vdW-DF3-opt2 predicts that HgSnSeTe (space group P4/mmm) has a near-Fermi-level density of states (DOS, window half-width ≈ 0.2 eV) of 0.385 states/eV per atom and an average Fermi velocity of 6.587 10⁵ m/s.
DFT-r2SCAN predicts that HfZr4SiN2 (space group No. 187) ((0001) biaxial strain, ε = +1.2%) has a near-Fermi-level density of states (DOS, window half-width ≈ 0.2 eV) of 0.596 states/eV per atom, a strain-induced change in total energy of 4.274 meV atom⁻¹ and an average in-plane stress (tensile positive) of 3.356 GPa.
v2-sregTM gives Sn2CoLa6 (space group No. 189) ((0001) biaxial strain, ε = -1.5%) a near-Fermi-level density of states (DOS, window half-width ≈ 0.2 eV) of 1.351 states/eV per atom.
DFT-r2SCAN predicts that RuFeLaBaO6 (space group No. 82) has a near-Fermi-level density of states (DOS, window half-width ≈ 0.2 eV) of 0.220 states/eV per atom, a spin polarization ratio near the Fermi energy of -100 % and a largest on-site spin moment of 3.929 μB.